DFT results

1. monoclinic CrNb₂Se₄ [C2/m]: DFT-r2SCAN N(EF) 0.30 per eV per atom